Calculated properties

[r²SCAN] tetragonal SnCaS₂ (space group P4/nmm, #129), (001) surface, 11.4 Å thick film: CBM depth below vacuum = 3.13 eV
[optB88-vdW] tetragonal CuPt₄Co₃ (space group P4/mmm, #123): density of states within about 0.2 eV of the Fermi energy = 1.002 states/eV per atom, spin polarization near the Fermi level = -58.82 %, largest single-site spin moment (m_max) = 1.866 μ_B
[HSEsol] orthorhombic SnCdAsSb (space group I2₁2₁2₁, #24), P incorporated on the Sb sublattice, with 25% phosphorus: calculated widest band gap in the vicinity of the Fermi level = 0.218 eV, calculated energy gap between occupied and unoccupied states = 0.218 eV
[BLYP] monoclinic Zn₄Pd₂Ba₃ (space group C2/m, #12), Ni incorporated on the Zn sublattice (next to 1 Pd and 2 Zn), 1 of 12 replaced: density of states within about 0.4 eV of the Fermi energy = 0.573 states/eV per atom
[GGA-PBEsol] monoclinic SrSeO₃ (space group P2₁/m, #11): E_form = -1.95 eV/atom; vs experiment: SrSeO3 (phase not stated): formation enthalpy = -1051.8 kJ/mol (298.15 K, reaction calorimetry)
[PET-OMAD-S (machine-learned potential)] monoclinic Ag₃Au₂Mg₂ (space group C2/m, #12), (100) surface, 13.2 Å thick film: specific surface energy = 1.21 J m⁻²
[mBEEF] tetragonal Ga₂CuAsSe₂ (space group I-4m2, #119), Br incorporated on the Se sublattice, 1 of 10 replaced (remark: doubtful: it includes the strain energy of another functional's geometry): substitution energy E_sub = 1.10 eV
[GGA-PBEsol] rhombohedral Ni₆Pd (space group R-3m, #166), (11-20) surface, 6.3 Å thick film: specific surface energy = 2.36 J m⁻²
[r²SCAN] orthorhombic MoW₃Nb (space group Fmm2, #42), (010) surface, 9.0 Å thick film: vacuum work function = 4.72 eV
[HLE17] AgAl3 (space group P4/nmm), (110) surface, 10.2 Å film: density of states within about 0.2 eV of the Fermi energy = 0.475 states/eV per atom
[GGA-PBEsol] tetragonal Y₈Ge₅Te (space group I-4, #82), neutral Y on the Ge site (site 1 of 2), 28-atom cell, μi = μi(pure element): ΔEf = 4.28 eV
[SCAN+rVV10] hexagonal Ba₂Li₂PSb (space group P-6m2, #187): hole effective mass (harmonic mean over directions) = 0.327 mₑ
[PBEsol+SOC] 3C-SiC (space group F-43m), Re substituting for Si, 1 in 27 (remark: doubtful: the moment doesn't fit the electron count, so bands are partly filled on this k-mesh): net μ_spin per cell = 1.562 μ_B, largest single-site spin moment (m_max) = 1.057 μ_B, maximum absolute m_orb over all atomic sites = 0.005 μ_B
[HSE06] monoclinic NaSO₂ (space group P2/c, #13), (001) surface, 8.6 Å thick film: calculated band gap = 0.00 eV
[optB88-vdW] SrZrO3 (space group C2/c), (001) surface, 11.1 Å film (remark: doubtful: it includes the strain energy of another functional's geometry): specific surface energy = 1.20 J m⁻²
[BEEF-vdW] tetragonal CuNi₂Ru (space group P4/mmm, #123), (110) surface, 5.4 Å thick film: vacuum work function = 5.00 eV
[r²SCAN] monoclinic BiCaS₂Br (space group C2/m, #12), As incorporated on the S sublattice (4-fold site), 1 of 12 replaced: lattice parameter a = 13.46 Å, lattice constant b = 4.071 Å, length of lattice vector c = 10.28 Å, doped-site bond distance d_avg, averaged over the 4 nearest neighbours = 2.913 Å, relative change in volume per atom = 1.940 %
[GGA-PBEsol] cubic AlFeRuTa (space group F-43m, #216), (110) surface, 17.0 Å thick film: vacuum work function = 4.67 eV
[HSE06] orthorhombic CsHO (space group Cmc2₁, #36): volume = 19.4 Å³/atom
[HISS] tetragonal Ga₃In₅Ba₂ (space group P-4m2, #115), neutral vacant Ga site (4-fold site), 30 atoms/cell: density of states within about 0.4 eV of the Fermi energy = 0.230 states/eV per atom
[LDA] Ir₂O₂F₃, slab cut parallel to the (001) plane, approximately 11 Å thick, indexed in the ordered unit cell, with Br on the outermost F sites: net magnetic moment μ = 0.06 μ_B/atom
[r²SCAN] K2ZrTaO6 (space group Fm-3m), Hf substituting for Zr, 1 in 4 (remark: doubtful): substitution energy E_sub = -0.24 eV
[HSE06] tetragonal Rh₅ZrSc₄ (space group P4/mmm, #123) (remark: doubtful): density of states within about 0.2 eV of the Fermi energy = 0.376 states/eV per atom
[GGA-PBEsol] orthorhombic SrBa₂Ge₆ (space group Immm, #71), (100) surface, 9.3 Å thick film: vacuum work function = 3.23 eV